Simulation summary

Ga3BNP3 (Amm2) was studied in PBEsol, where its formation energy per atom equals -0.31 eV atom⁻¹. Within PBEsol, CuAlSeTe (I212121) is found to have a formation energy per atom of -0.43 eV atom⁻¹.